First-principles data

We ran DFT (PBEsol) on Au substituting for Ni in CaMgNi4 [F-43m] (1 in 16) and found that its lattice parameter along the a axis is 6.969 Å, its ⟨d_NN⟩ (dopant site, 6-fold coordination) is 2.556 Å and its lattice volume change on a per-atom basis is 2.648 %.
We ran r2SCAN meta-GGA on the point defect N_O (site 4 of 4) in monoclinic ordered Hf0.5Zr0.5O2 [P21/m] (N doping level: 12.5%) and found that its total magnetic moment per cell is 1 μ_B and its largest local magnetic moment (spin contribution) is 0.481 μ_B.
We ran DFT (PBE) on the point defect Pb_Li in rock-salt LiCl [Fm-3m] (substituted fraction x = 1/16) and found that its total magnetic moment per cell is 1 μ_B and its largest local magnetic moment (spin contribution) is 0.508 μ_B.
We ran r2SCAN meta-GGA on a (11-20)-oriented trigonal YAlN2 surface [P3m1] (slab thickness = 6.9 Å) and found that its EA is 1.6 eV.
We ran MACE-MPA-0+D3(BJ) (machine-learned potential) on a (110)-oriented cubic Cs2NaFeF6 surface [Fm-3m] (slab thickness = 6.1 Å) and found that its surface energy γ is 0.6 J/m².
We ran r2SCAN meta-GGA on the point defect Ge_In in a sheet of ordered In0.25Ga0.75Se (substituted fraction x = 1/4) (remark: doubtful: a missing or small moment may come from starting with too little spin, or none) and found that its substitution energy is 1.8 eV.
We ran DFT (PBE) on a (110)-oriented orthorhombic Fe3NiB2 surface [Fmm2] (slab thickness = 3.5 Å) and found that its work function φ is 4.2 eV.
When a thin (100)-oriented layer of Cu2Sb (approx. thickness 8 Å, Mn instead of the outermost Cu) is calculated with DFT (PBE), the net magnetization is 1.3 μB/atom.
When tetragonal TaNbRu3Co3 [P4mm] is calculated with revTPSS, the electronic DOS in a window of about ±0.4 eV centered on the Fermi energy is 1.095 states/eV per atom.
When cubic ordered Zn0.75Cd0.25Te [P-43m] is calculated with DFT-LDA, the theoretical energy gap is 1.0 eV.
We ran DFT (PBE) on a (10-10)-oriented rhombohedral InAlSe3 surface [R32] (slab thickness = 7.8 Å) and found that its nearest-neighbor distance averaged over all atoms is 2.458 Å, its slab thickness between the outermost nuclei is 7.905 Å and its closest atom–atom distance is 2.369 Å.
When the point defect Ti_i× in cubic Ti2C (C-rich environment, 24 atoms per supercell) is calculated with MACE-MPA-0 (machine-learned potential), the E_f is 5.9 eV.